Calculated properties

According to RPBE on r²SCAN geometries, the recoil ejection of H from the surface of Si0.5Ge0.5(100)-(2×1) with one H per dimer atom plus 13.1 additional O per nm² (hydrogen at the very top of the slab, attached through 1 H–O bond, recoiling perpendicularly outward, 0 K, 1.22 nm² cell) (remark: not checked against measurements) has a single-point removal energy of neutral H with no geometry optimization of 4.93 eV.
According to harmonic transition-state theory on rev-vdW-DF2, the reaction Al(N(CH3)2)(Cp)* → Al(N(CH3)2)* + (Cp)* on Al-terminated D023-ZrAl3(110) (remark: this method missed its lab check on barriers) has a log10(k1/s⁻¹), forward step, T = 200 °C of 7.4, a log10(k1/s⁻¹), forward step, T = 300 °C of 8.4, a log10(k1/s⁻¹), forward step, T = 400 °C of 9.1 and a log₁₀(k_−1/s⁻¹), reverse step, per site with θ = 1 for each reacting adsorbate, T = 300 °C of 11.8.
According to HSE06 + a hydrogenic model with r²SCAN's band mass, the lithium interstitial in zinc blende ZnS (remark: a lower state may be missing; the host's gap may be too narrow; this method missed its lab check) has an E(+1/0) - E_VBM of 3.34 eV and a donor ionization energy (+1/0) of 0.04 eV.
At the harmonic transition-state theory on rev-vdW-DF2 level, the reaction MoBr4* + SiCl3* → MoBr3* + SiBrCl3* on the Si-terminated Mo5Si3(110) surface (remark: this method missed its lab check on barriers; the path's real top is probably higher; only an estimate, as no saddle converged) shows a log10(kf/s⁻¹) at 200 °C, per site at unit coverages of 2.1, a log10(kf/s⁻¹) at 300 °C, per site at unit coverages of 3.9, a log10(kf/s⁻¹) at 400 °C, per site at unit coverages of 5.2 and a log₁₀(k_−1/s⁻¹), reverse step, per site with θ = 1 for each reacting adsorbate, T = 300 °C of 0.5.
At the ωB97M-V/C-PCM//B3LYP-D4 level, the aqueous cleavage of the Al-P bond of AlCl2(H2O)-PH2 (a cluster model of AlP) by H3PO4 (3 further explicit waters, etchant at 1 mol/L, an alternative to the lowest path found, a path on which the metal first binds the new group) (remark: this method missed its lab check; rough, as a constrained structure stands in for a saddle; the metal has fewer neighbors than in many solids, so may react far more easily than its film; the metal may hold too few waters; ωB97M-V's barriers on metals are below measured ones) shows an effective activation Gibbs energy at 25 °C (maximum rise above the lowest preceding minimum, reactants included) of 55.2 kJ/mol.
At the DFT-HSE06 level, tungsten on the titanium site in rhombohedral barium titanium oxide shows a nearest-neighbour distance dNN of W (neighbour: O), charge +2 of 1.88 Å, a W off-site displacement, q = +2 of 0.17 Å, a nearest-neighbour distance dNN of W (neighbour: O), charge +1 of 1.87 Å and a W off-site displacement, q = +1 of 0.16 Å.
According to LAK on r²SCAN geometries, an O atom (bonded to 2 In and 1 Zn at 1.97 to 2.07 Å) in amorphous In-Zn-O with In:Zn = 1:2 (quenched structure 3, no defects) (remark: such values missed their lab check; a learned potential made the glass) has a ¹⁷O quadrupolar coupling constant C_Q of 1.60 MHz.
At the rev-vdW-DF2 + harmonic transition-state theory level, F diffusion away from the bulk at the Si-terminated IrSi(011) surface (with b < a < c, F loading of 1.3 atoms/nm², from the most stable site in the first 2.15 Å beneath the surface out to the most stable surface site) (remark: not checked against measurements; a host atom moved far off its site; the saddle leads to a state with a displaced host atom) shows a lg(k/s⁻¹) at 200 °C of -2.9, a lg(k/s⁻¹) at 300 °C of -0.2 and a lg(k/s⁻¹) at 400 °C of 1.7.
According to optB88-vdW//rev-vdW-DF2, the reaction Ir(EtCp)(chd)* + O* → Ir(cyclo[C(CH2CH2)CHCHCHCH])(chd)* + OH* on Ir(100) (chd: 1,3-cyclohexadiene) (remark: the same calculation in rev-vdW-DF2 missed its lab check; an adsorbed state has a lower form, perhaps behind a barrier) has a reaction barrier referenced to the separately adsorbed reactants of 1.35 eV.
According to ωB97M-V//ωB97X-D3(BJ), the gas-phase dissociation CoCp(thf)⁺ → CoCp + THF⁺ (thf: tetrahydrofuran) (remark: not checked against measurements) has a dissociation energy at 0 K of 4.78 eV.
According to LAK on r²SCAN geometries, a Zn atom (bonded to 5 O; 3.33 Å from the defect) at an O vacancy (charge 0; the missing O was bonded to 1 In, 1 Ga and 2 Zn; nearest metals Zn at 1.6 Å, Zn at 1.6 Å, In at 2.0 Å, Ga at 2.3 Å and Zn at 3.3 Å) in amorphous In-Ga-Zn oxide (In:Ga:Zn = 2:1:3) (remark: such values missed their lab check; a learned potential made the glass) has a ⁶⁷Zn NMR quadrupolar coupling parameter C_Q of 16.0 MHz.
At the HSE06 at r²SCAN's lattice level, the hydrogen interstitial adjacent to beryllium on the gallium site in gallium(III) antimonide (defect charge 0, point group C3v) shows a defect bond length d_Be-H from a single-k-point calculation in the 64-site supercell of 1.578 Å.
According to r²SCAN with semicore states, a Zn atom (bonded to 5 O at 1.97 to 2.45 Å) in amorphous In-Ga-Zn oxide (In:Ga:Zn = 1:1:2) (defect-free, quenched sample 7) (remark: such values missed their lab check; a learned potential made the glass) has a ⁶⁷Zn NMR quadrupolar coupling parameter C_Q of 18.0 MHz.
At the LAK on r²SCAN geometries level, an O atom (bonded to 2 In and 1 Ga; 2.63 Å from the defect) at an O vacancy with two H 2.1 and 4.1 Å away (charge +2; as one H on metal and a hydroxyl; the missing O was bonded to 1 In and 2 Ga; the metals nearest to the vacant site are Ga at 2.4 Å, In at 2.5 Å, Ga at 2.6 Å, In at 3.2 Å and In at 3.3 Å) in amorphous In-Ga-Zn-O (In:Ga:Zn = 3:2:1) (remark: such values missed their lab check; a learned potential made the glass) shows a ¹⁷O quadrupolar coupling constant C_Q of 4.93 MHz.
According to B3LYP-D4/C-PCM, the aqueous cleavage of the Si-O bond of Si(CH2CH2CF3)(CH3)2-OSiH3 (a cluster model of a silylated oxide or low-k film) by F⁻ (3 further explicit waters, etchant at 1 mol/L, associative path) (remark: this method missed its lab check) has a ΔG at 25 °C from the lower to the upper of the two points defining the ωB97M-V barrier of 98.4 kJ/mol.
At the r²SCAN with half a core hole level, the O atom (of those within 4 Å) whose 1s level changes most at an O vacancy (charge +2) in amorphous In-Ga-Zn oxide (In:Ga:Zn = 1:4:1) (remark: such values missed their lab check; a learned potential made the glass; most sites include a lasting rearrangement of the glass) shows an O K-edge onset shift relative to the same atom without the defect, averaged over the 4 sites bonded to 2 Ga and 1 Zn of -0.42 eV, a per-atom defect-induced shift of the O K-edge onset, averaged over the 11 O sites coordinated by 3 Ga of 0.00 eV, an O K-edge onset shift relative to the same atom without the defect, averaged over the 3 sites bonded to 1 Ga and 2 Zn of -0.18 eV, an O K-edge onset shift relative to the same atom without the defect, averaged over the 3 sites bonded to 2 In and 2 Ga of -0.52 eV, an O K-edge onset shift relative to the same atom without the defect, averaged over the 5 sites bonded to 1 In and 2 Ga of -0.29 eV and a mean O K-edge threshold shift with respect to the defect-free structure at the same site, 3 sites bonded to 1 In, 1 Ga and 1 Zn of -0.20 eV.
At the rev-vdW-DF2 level, the elementary step HCHO(ad) → HCO(ad) + H(ad) on acac-modified Ru(0001) (ligand density 2.5 nm⁻²) (1.59 nm² cell, acac: acetylacetonate) shows a C-H bond length in the transition state (breaking bond) of 1.62 Å, an imaginary frequency of the transition state (magnitude, rigid slab) of 609 cm⁻¹, a net Bader charge on the adsorbate in the activated complex of -0.67 e and an E_ZPE(TS) − E_ZPE(IS) of -0.15 eV.
According to DFT-HSE06, an As vacancy in the interface region of Al2O3 on As-terminated In0.5Ga0.5As(001) (In0.5Ga0.5As side of interface 1 (upper As-terminated (001) face, against Al2O3), 6.8 Å deep, coordinated by 2 Ga + 2 In) (remark: one site in one model) has a net magnetic moment (spin only) in charge state +1 of 0.00 μ_B and a nearest In–In spacing across the vacancy for q = +1 of 3.04 Å.
At the ωB97M-V/C-PCM//B3LYP-D4 level, the aqueous cleavage of the Hf-N bond of Hf(NH2)3-NHHf(NH2)3 (a cluster model of a nitrogen-rich nitride of Hf) by F⁻ (1 M etchant, 3 extra explicit solvent waters, competing path to the lowest found, bond from metal to incoming group forms first) (remark: this method missed its lab check; rough, as a constrained structure stands in for a saddle; the metal has fewer neighbors than in many solids, so may react far more easily than its film; the metal may hold too few waters; ωB97M-V's barriers on metals are below measured ones; forms with a further bridge, which can be much lower, were left out) shows an effective activation Gibbs energy at 25 °C (maximum rise above the lowest preceding minimum, reactants included) of 91.9 kJ/mol.
According to LAK on r²SCAN geometries, an O atom (bonded to 4 Ga; 2.60 Å from the defect) at an O vacancy holding two H (charge 0; as two H on metals; the missing O was bonded to 3 Ga; nearest metals Ga at 1.9 Å, Ga at 1.9 Å, Ga at 2.1 Å, Ga at 3.1 Å and Ga at 3.6 Å) in amorphous In-Ga-O with In:Ga = 1:5 (remark: such values missed their lab check; a learned potential made the glass) has a ¹⁷O quadrupolar coupling constant C_Q of -4.38 MHz.
According to DFT-HSE06, manganese on the zirconium site in baddeleyite (zirconium oxide) (charge 0, spin 3/2, about C1 symmetry, nucleus: Zr with 7 O at 2.06 to 2.28 Å, 3.3 Å from the atom with the most spin) has an integrated spin magnetization in the atom's Voronoi volume of 0.005 electrons, an integrated s spin density inside the atomic PAW sphere of 0.002 electrons and a d-orbital spin population in the atom's PAW sphere of 0.003 electrons.
At the r²SCAN+rVV10 level, the band of the Si-N stretch of NH2 bonded to Si (3 modes per cell) at the reacting site before the step N-H* + Hf(NEtMe)4 → N-Hf(NEtMe)3* + HNEtMe on α-cristobalite SiO2(101) surface with 4.9 NH2/nm² (simulation cell of 1.6 nm²) (remark: not checked against measurements; one of several forms of this termination) shows an IR intensity per cell with the field normal to the surface of 150 km/mol.
At the RPBE level, diffusion of the interstitial B along the (131) twin boundary in C54 TiSi2 (with a the shortest axis and c the longest) (remark: not checked against measurements) shows a [10-1] migration barrier of 1.81 eV, an activation energy for in-plane migration normal to [10-1] of 1.81 eV, a lowest-direction migration energy relative to bulk of 0.21 eV and a migration barrier in the easiest direction minus the bulk's, plus the segregation energy of -0.10 eV.
At the r²SCAN on HSE06 geometries level, rhodium on the tin site in rutile tin(IV) oxide (charge 0, spin 1/2, about D2h symmetry, nucleus: Sn with 6 O at 2.05 to 2.10 Å, 3.7 Å from the atom with the most spin, mean of 4 alike) shows an integrated spin magnetization in the atom's Voronoi volume of -0.001 electrons.